First-principles data

ordered Mg0.75Hg0.25S0.5Te0.5 in #156 by r2SCAN meta-GGA → density 4.332 g/cm³, mean distance to the nearest neighbour 2.577 Å, lattice constant a 4.315 Å, lattice constant c 14.10 Å, mean distance from the Mg site to its 4 nearest neighbours 2.631 Å
Li2AgAuTiS4 in #23 by r²SCAN+D3(BJ) → mean electronic relative permittivity 5.917, long-wavelength refractive index (mean over directions) 2.433
Ga2AlN2P in #44, under biaxial strain of +1% in the (100) plane by r²SCAN+D4 → volume 13.8 Å³/atom
potassium calcium bromide in #63 by WC → lowest optical phonon at the zone centre (negative if imaginary) 38.24 cm⁻¹
ordered Zn0.5Cd0.5Se0.25Te0.75 in #5 by Stillinger-Weber (force field) → lowest optical phonon at the zone centre (negative if imaginary) 81.49 cm⁻¹
CsMgAuTe2 in Cmme by AM05 (remark: doubtful) → hole mass (harmonic mean over directions) 0.850 m_e
BaPtZnIn in R3m by HSE06 hybrid DFT → bulk modulus 52 GPa
V2ReCuAs2 in Imma by PBEsol+DMFT → largest lasting moment of a d shell in the paramagnet 0.170 μB, largest instantaneous moment of a d shell 1.829 μB, mass enhancement of the quasiparticles 1.175